DFT results

- ordered Mg0.2Cd0.8S0.6Te0.4 (I-4m2), (100) surface, 8.6 Å film: DFT (LDA) calculated E_g^dir 1.196 eV